First-principles data

When Ca5Ag4Zn (space group #123) is calculated with r²SCAN, the ε_2 at 0.5 eV excluding the intraband (Drude) term is 18, the ε_2 at 0.75 eV excluding the intraband (Drude) term is 8.9, the ε_2 at 1 eV excluding the intraband (Drude) term is 5.0, the ε_2 at 1.25 eV excluding the intraband (Drude) term is 4.3, the ε_2 at 1.5 eV excluding the intraband (Drude) term is 5.8 and the ε_2 at 2 eV excluding the intraband (Drude) term is 6.5.
We ran r²SCAN on Ba3Bi2ThO9 (space group #164) and found that its ε_2 at 0.5 eV excluding the intraband (Drude) term is 15, its ε_2 at 0.75 eV excluding the intraband (Drude) term is 8.2, its ε_2 at 1 eV excluding the intraband (Drude) term is 5.5, its ε_2 at 1.25 eV excluding the intraband (Drude) term is 4.1, its ε_2 at 1.5 eV excluding the intraband (Drude) term is 3.3 and its ε_2 at 2 eV excluding the intraband (Drude) term is 1.2.
We ran r²SCAN on Sr4Mg3Ga2 (space group #12) and found that its ε_2 at 3 eV excluding the intraband (Drude) term is 7.2 and its ε_2 at 5 eV excluding the intraband (Drude) term is 2.7.
We ran r²SCAN on Er2ReC2 (space group #62) and found that its ε_2 at 0.5 eV excluding the intraband (Drude) term is 24, its ε_2 at 0.75 eV excluding the intraband (Drude) term is 19, its ε_2 at 1 eV excluding the intraband (Drude) term is 16, its ε_2 at 1.25 eV excluding the intraband (Drude) term is 15, its ε_2 at 1.5 eV excluding the intraband (Drude) term is 19 and its ε_2 at 2 eV excluding the intraband (Drude) term is 14.
We ran r²SCAN on La4Mg7Ge6 (space group #12) and found that its ε_2 at 3 eV excluding the intraband (Drude) term is 18 and its ε_2 at 5 eV excluding the intraband (Drude) term is 7.6.
When LaRu2Ga2 (space group I4/mmm) is calculated with r²SCAN, the ε_2 at 3 eV excluding the intraband (Drude) term is 13 and the ε_2 at 5 eV excluding the intraband (Drude) term is 7.2.
We ran r²SCAN on Sr2Pd3CuAs4 (space group #115) and found that its ε_2 at 3 eV excluding the intraband (Drude) term is 5.7 and its ε_2 at 5 eV excluding the intraband (Drude) term is 7.2.
When Zr8Co2Rh (space group C2/m) is calculated with r²SCAN, the ε_2 at 3 eV excluding the intraband (Drude) term is 19 and the ε_2 at 5 eV excluding the intraband (Drude) term is 10.
We ran r²SCAN on Mg2Rh2As (space group #127) and found that its ε_2 at 0.5 eV excluding the intraband (Drude) term is 41, its ε_2 at 0.75 eV excluding the intraband (Drude) term is 29, its ε_2 at 1 eV excluding the intraband (Drude) term is 23, its ε_2 at 1.25 eV excluding the intraband (Drude) term is 13, its ε_2 at 1.5 eV excluding the intraband (Drude) term is 11 and its ε_2 at 2 eV excluding the intraband (Drude) term is 18.
When La3Ga4Al2 (space group #12) is calculated with r²SCAN, the ε_2 at 0.5 eV excluding the intraband (Drude) term is 12, the ε_2 at 0.75 eV excluding the intraband (Drude) term is 12, the ε_2 at 1 eV excluding the intraband (Drude) term is 14, the ε_2 at 1.25 eV excluding the intraband (Drude) term is 18, the ε_2 at 1.5 eV excluding the intraband (Drude) term is 24 and the ε_2 at 2 eV excluding the intraband (Drude) term is 15.
We ran r²SCAN on Sc4AuC2P (space group #187) and found that its ε_2 at 3 eV excluding the intraband (Drude) term is 11 and its ε_2 at 5 eV excluding the intraband (Drude) term is 7.7.
We ran r2SCAN+rVV10 on Y6InAs2Te3 (space group #12) and found that its ε_2 at 0.5 eV excluding the intraband (Drude) term is 24, its ε_2 at 0.75 eV excluding the intraband (Drude) term is 14, its ε_2 at 1 eV excluding the intraband (Drude) term is 14, its ε_2 at 1.25 eV excluding the intraband (Drude) term is 13, its ε_2 at 1.5 eV excluding the intraband (Drude) term is 10 and its ε_2 at 2 eV excluding the intraband (Drude) term is 6.4.
We ran r²SCAN on Nb3Rh2Ir (space group P4/mmm) and found that its ε_2 at 3 eV excluding the intraband (Drude) term is 22 and its ε_2 at 5 eV excluding the intraband (Drude) term is 15.
When MgRh4Zn5 (space group #12) is calculated with r²SCAN, the ε_2 at 3 eV excluding the intraband (Drude) term is 9.4 and the ε_2 at 5 eV excluding the intraband (Drude) term is 9.4.
We ran r²SCAN on LaNiGe2 (space group Cmmm) and found that its ε_2 at 3 eV excluding the intraband (Drude) term is 11 and its ε_2 at 5 eV excluding the intraband (Drude) term is 11.
When Sc2ZrNi4Si4 (space group Immm) is calculated with r²SCAN, the ε_2 at 3 eV excluding the intraband (Drude) term is 14 and the ε_2 at 5 eV excluding the intraband (Drude) term is 11.